TiV2Cr (Immm) | DFT-LDA | electronic density of states near the Fermi level (within about 0.2 eV): 1.356 states/eV per atom | mean Fermi speed: 2.911 10⁵ m/s
Pd-Cu compound Pd5Cu3 (P4/mmm, No. 123) | r2SCAN+SOC | electronic density of states near the Fermi level (within about 0.2 eV): 0.923 states/eV per atom
Ce-Pt-Au-In compound Ce4Pt3AuIn2 (Amm2, No. 38) | GGA-PBEsol | electronic density of states near the Fermi level (within about 0.2 eV): 1.963 states/eV per atom | VRH shear modulus G: 38.14 GPa | VRH Young's modulus: 102.0 GPa | Hill-averaged Poisson ratio: 0.337 | vL (polycrystal): 3.671 km/s | speed of sound (shear waves, polycrystal): 1.819 km/s
Ta-Ru compound Ta2Ru (C2/m, No. 12) | optB88-vdW | electronic density of states near the Fermi level (within about 0.2 eV): 0.717 states/eV per atom
Nb3Si2 (P4/mbm), +0.8% biaxial strain in the (100) plane | GGA-PBEsol | electronic density of states near the Fermi level (within about 0.2 eV): 0.692 states/eV per atom | total energy per atom referenced to zero strain: 1.891 meV atom⁻¹ | average in-plane normal stress (+ tensile, − compressive): 2.845 GPa
Ni-Cu-In-Bi compound NiCu3InBi (P3m1, No. 156) | r2SCAN meta-GGA | electronic density of states near the Fermi level (within about 0.2 eV): 0.402 states/eV per atom
Mo7Co (R-3m) | GGA-PBEsol (remark: not the ground state) | electronic density of states near the Fermi level (within about 0.2 eV): 0.943 states/eV per atom | spin polarization around the Fermi energy: -3.15 % | VRH shear modulus G: 101.7 GPa | VRH Young's modulus: 270.7 GPa | single-crystal elastic constant C11: 409.0 GPa | single-crystal elastic constant C12: 205.8 GPa
TaPtSe3Te (Cm) | MS-B86bl | electronic density of states near the Fermi level (within about 0.2 eV): 0.541 states/eV per atom
Ru-Pt compound RuPt (P4/mmm, No. 123), sheared by +2.25% between the [001] and [100] axes | rSCAN | electronic density of states near the Fermi level (within about 0.2 eV): 1.327 states/eV per atom | mean Fermi speed: 4.896 10⁵ m/s
Cu2In3Sn2 (C2/m) | r2SCAN+SOC | electronic density of states near the Fermi level (within about 0.2 eV): 0.393 states/eV per atom
Hf-Cu compound HfCu2 (I4/mmm, No. 139), same cell size and shape as HfAu2 | GGA-PBEsol | electronic density of states near the Fermi level (within about 0.2 eV): 0.596 states/eV per atom | mean Fermi speed: 2.659 10⁵ m/s
Ca2ScMoO6 (calcium scandium molybdenum oxide) (C2/m, No. 12) | DFT-LDA | electronic density of states near the Fermi level (within about 0.2 eV): 0.396 states/eV per atom
LiNiI4 (lithium nickel iodide) (P2/m, No. 10) | r2SCAN meta-GGA | electronic density of states near the Fermi level (within about 0.2 eV): 0.647 states/eV per atom | spin polarization around the Fermi energy: 40.83 % | max. atomic spin moment ms: 1.133 μ_B
TiNbN2 (titanium niobium nitride) (P4/mmm, No. 123), under biaxial strain of +1.6% in the (001) plane, other dimensions fixed | LAK | electronic density of states near the Fermi level (within about 0.2 eV): 0.478 states/eV per atom | mean Fermi speed: 7.715 10⁵ m/s
Zr-Pt-Ni-Pd compound Zr4Pt2NiPd (Pm, No. 6), under biaxial strain of -0.8% in the (001) plane | r2SCAN-L | electronic density of states near the Fermi level (within about 0.2 eV): 0.776 states/eV per atom
InPd6Te (indium palladium telluride) (P4/mmm, No. 123), uniaxial ε_[110] = +2%, ε⊥ = 0 | r2SCAN meta-GGA | electronic density of states near the Fermi level (within about 0.2 eV): 0.464 states/eV per atom | total energy per atom referenced to zero strain: 4.172 meV atom⁻¹ | σ (uniaxial, tension positive): 3.902 GPa
KCu4S3 (potassium copper sulfide) (P4/mmm, No. 123) | HSE06 hybrid DFT | electronic density of states near the Fermi level (within about 0.2 eV): 0.349 states/eV per atom
Ir-Co compound IrCo (Pm-3m, No. 221) | GGA-PBEsol (remark: not the ground state) | electronic density of states near the Fermi level (within about 0.2 eV): 2.000 states/eV per atom | mean Fermi speed: 2.647 10⁵ m/s | spin polarization around the Fermi energy: -29.07 % | single-crystal elastic constant C11: 144.3 GPa | single-crystal elastic constant C12: 337.7 GPa | single-crystal elastic constant C44: 218.6 GPa
Fe-Co-Pt compound FeCo4Pt (P6/mmm, No. 191), sheared by +3% between the [0001] and [11-20] axes | HISS | electronic density of states near the Fermi level (within about 0.2 eV): 0.261 states/eV per atom | spin polarization around the Fermi energy: -22.18 % | max. atomic spin moment ms: 3.367 μ_B
Mn-In compound Mn5In (Cmmm, No. 65) | r2SCAN meta-GGA (remark: doubtful: it relaxed to a cell whose proportions differ from the given one's by over 8%) | electronic density of states near the Fermi level (within about 0.2 eV): 0.513 states/eV per atom | spin polarization around the Fermi energy: -30.40 % | max. atomic spin moment ms: 3.975 μ_B
Ta-Al compound Ta5Al (C2/m, No. 12) | r2SCAN meta-GGA | electronic density of states near the Fermi level (within about 0.2 eV): 0.733 states/eV per atom | VRH shear modulus G: 63.16 GPa | VRH Young's modulus: 170.4 GPa | Hill-averaged Poisson ratio: 0.349 | vL (polycrystal): 4.329 km/s | speed of sound (shear waves, polycrystal): 2.086 km/s
Nb4Ge3 (niobium germanide) (I4/mmm, No. 139) | r2SCAN meta-GGA | electronic density of states near the Fermi level (within about 0.2 eV): 0.580 states/eV per atom
Fe6GaGe (iron gallium germanide) (P-6m2, No. 187), under biaxial strain of -3% in the (0001) plane, other dimensions fixed | r2SCAN meta-GGA | electronic density of states near the Fermi level (within about 0.2 eV): 0.531 states/eV per atom | spin polarization around the Fermi energy: -29.22 % | max. atomic spin moment ms: 2.481 μ_B | total energy per atom referenced to zero strain: 25.80 meV atom⁻¹ | average in-plane normal stress (+ tensile, − compressive): -12.39 GPa
Ni-Ag-Al compound NiAg2Al3 (P3m1, No. 156), same cell size and shape as NiAg2In3 | GGA-PBEsol | electronic density of states near the Fermi level (within about 0.2 eV): 0.433 states/eV per atom